Computed values

crystal; functional; shortest nearest-neighbor distance across the interface [angstrom]; potential step due to the interface dipole [eV]
Ti2AlN(0001) grown on Ag2SiO3(010); r2SCAN+rVV10; 2.04; -0.343